compound, symmetry, system, functional, remark, result
dissociation of adsorbed CH3Br into CH3* and Br* on Si-terminated TaSi2(10-12), -, -, optB88-vdW//rev-vdW-DF2, not checked against measurements, ΔrE for separately adsorbed species -1.73 eV
4H-SiC, -, "Cd_Si, h configuration on the Si sublattice, M(q = 0) = 2 μ_B, M(q = -1) = 1 μ_B", DD-r2SCAN, "such barriers missed their lab check, and real ones can be far lower", Marcus activation energy for hole capture by the defect in charge state -1 0.47 eV
interstitial H in amorphous In-Zn oxide (In:Zn = 1:3), -, "charge -1, with H bonded to Zn at 1.63 Å, Zn at 1.68 Å, and 2.45 Å from the nearest O", r²SCAN, a learned potential made the glass; this method's wavenumbers just missed their lab check, highest harmonic vibrational frequency of H 1823 cm-1; net atomic charge of H from Bader analysis -0.45 e
oxygen vacancy near the a-SiO2/a-InGaZnO4 interface, -, "site in the amorphous SiO2 film, 3.2 Å off interface 1, CN = 2 (Si)", HSE, one site in one model; includes a wider rearrangement of the stack; not converged with the cell's size; this method missed its lab check, "effective electron correlation energy, U_eff, of the defect in charge state +1 -3.78 eV"
Sr-doped polar orthorhombic ZrO2 (Pca2₁) with Sr on 3.12% of cation sites and charge-compensating vacancies on 1.56% of O sites, -, "+3% biaxial strain relative to the polar phase's (001) plane, lowest-energy orientation for this phase, one Zr31SrO63 SQS cell", r2SCAN+rVV10, -, cell volume per cation 35.33 Å3; mean in-plane stress (tensile positive) 7.9 GPa
CuAl2, I4/mcm, "dissolved Ir, rich limits set by the pure elements or spontaneous vacancies, ignoring other compounds", optB86b-vdW on r2SCAN geometries, the same calculation in r2SCAN missed its lab check; this route is in doubt, "equilibrium Ea for Al-vacancy-assisted diffusion from the ground-state site, Cu-rich 2.93 eV; activation energy for Al-vacancy-mediated diffusion at equilibrium under Al-rich conditions, referenced to the most stable site 3.89 eV"
methyl-functionalized amorphous SiO2 (model of SiOCH) with 2.8 Si-CH3/nm² and 1.4 OH/nm², -, "reaction O-H* + BuCN → O-(BuCN·H)* (BuCN = pentanenitrile), surface cell area 1.45 nm², p = 10 Pa", transition-state theory on rev-vdW-DF2//r2SCAN+rVV10, "this method missed its lab check on sticking probabilities; one patch of a glass that a learned potential made; the product can fall back, so it assumes a further step that takes 1 s; the slab may have a lower form", "log10 of net reaction events per site per second at 150 °C, disregarding competing reactions -14.7; log10 of net reaction events per site per second at 250 °C, disregarding competing reactions -12.1; log10 of net reaction events per site per second at 350 °C, disregarding competing reactions -10.7; log10 of net reaction events per site per second at 450 °C, disregarding competing reactions -11.2"
"NH2/NH-terminated amorphous Si3N4 (4.3 NH2/nm², 4.3 NH/nm²)", -, "reaction N-H* + TiI4 → N-TiI3* + HI, surface cell area 1.16 nm², p = 10 Pa", transition-state theory on r2SCAN+rVV10, this method missed its lab check on sticking probabilities; its edge-sharing tetrahedra may be unusually reactive; one patch of a glass that a learned potential made; other bonds change too; the adsorbed by-product has given its proton to another atom; the slab has a lower form, "log10 of net reaction events per site per second at 150 °C, disregarding competing reactions 4.0; log10 of net reaction events per site per second at 250 °C, disregarding competing reactions 3.8; log10 of net reaction events per site per second at 350 °C, disregarding competing reactions 3.1; log10 of net reaction events per site per second at 450 °C, disregarding competing reactions 2.4"
"W (110), bare", -, "reaction AcOH → OAc* + H* (by O-H scission; AcOH = acetic acid), surface cell area 1.13 nm², p = 10 Pa", transition-state theory on optB88-vdW//r2SCAN+rVV10, r2SCAN+rVV10 missed its lab check on sticking probabilities; the adsorbed molecule has a nearly broken bond; with estimated vibrations, "log10 of net reaction events per site per second at 150 °C, disregarding competing reactions 4.5; log10 of net reaction events per site per second at 250 °C, disregarding competing reactions 4.5; log10 of net reaction events per site per second at 350 °C, disregarding competing reactions 4.4; log10 of net reaction events per site per second at 450 °C, disregarding competing reactions 4.4"
"aqueous conversion of [Co(C2H7NO)(OH)(H2O)3]⁺ (octahedral, quartet, ligand bound by 1 alcohol OH and 1 amine N, protonated at coordinated alcohol O) to [Co(C2H7NO)(OH)(H2O)2]⁺ (trigonal bipyramidal, quartet, ligand bound by 1 alcohol OH and 1 amine N, protonated at coordinated alcohol O)", -, "balanced by liquid water; ligand, in any protonation state: ethanolamine", ωB97M-V/SMD//B3LYP-D4 with no outer waters, not checked against measurements, standard-state Gibbs free energy change (25 °C) 1.8 kJ/mol
gas-phase ligand exchange between SnCl2 and Si2H6 to form SnHCl and SiH3SiH2Cl, -, -, ωB97X-D3(BJ), -, "molar activation entropy from infinitely separated reactants along the singlet reaction path at 1 bar and 298 K -163.3 J/(mol K); ΔZPE‡ (singlet, relative to separated reactants) 3.4 kJ/mol"
amorphous 1:2:1 indium-gallium-zinc oxide, -, "In atom (bonded to 6 O; 3.89 Å from the defect) at interstitial H (charge -1; as a hydroxyl; nearest metals Zn at 2.3 Å, Zn at 2.4 Å, Ga at 2.5 Å, In at 2.7 Å and In at 3.0 Å)", r²SCAN, "such values missed their lab check, which had only other elements; a learned potential made the glass; metals trap two of the electrons, and in HSE06 such forms are almost never as stable as charge +1; the sign means little, as η is near 1", C_Q (e²qQ/h) of ¹¹⁵In -225 MHz; quadrupolar asymmetry parameter ηQ 0.97
clean Si(111) 2×2 surface with Si adatoms, -, "reaction Si2H6(g) → SiH3* + SiH3* (dissociative adsorption; SiH3 goes to the Si adatom and SiH3 to the Si rest atom) at an adatom and the nearest rest atom (bare Si and bare Si), cell cross-section 1.54 nm² parallel to the surface", r2SCAN+rVV10, this method missed its lab check on barriers, activation energy from the adsorbed state 0.47 eV; transition-state energy relative to the separated reactants 0.11 eV; reverse barrier 2.27 eV; effective energy barrier (largest climb from any state to any later state on the path) 0.47 eV
"tetragonal (P42/nmc) phase of Hf0.5Zr0.5O2 doped with La on 6.25% of cation sites, with 1.56% of the O sites vacant for charge compensation", -, "-3% biaxial strain relative to the polar phase's (111) plane, lowest-energy orientation for this phase, one Hf15Zr15La2O63 SQS cell", r²SCAN, "the same calculation in r2SCAN+rVV10 missed its lab check; the tetragonal cell is distorted, and is tetragonal only on average; functionals disagree widely", "one third of the trace of the static dielectric tensor at fixed strain 33.2; static relative permittivity perpendicular to the film plane, strain held fixed, 4-fold axis inclined about 55° to the normal 36.7; ε_min^S (static, smallest principal value) 16.7; intermediate principal clamped static permittivity ε^S 32.6; largest principal static dielectric constant at fixed strain 50.3"
unimolecular decomposition of SbOBr3(g) to SbOBr2(g) and Br(g), -, -, CCSD(T)//ωB97X-D3(BJ), not checked against measurements, D_0 2.33 eV
Si-H cleavage by OH⁻(aq) in SiH(SiH3)2-H (cluster model for Si), -, "1 M etchant, 3 more waters treated explicitly, associative channel", DLPNO-CCSD(T)/CBS//B3LYP-D4 plus ωB97M-V/SMD solvation, this method missed its lab check, "Δ‡G at 25 °C (greatest increase from the reactants or any preceding local minimum) 76.2 kJ/mol; log₁₀(k_TST/s⁻¹) per bond (25 °C, [etchant] = 1 M) -0.5"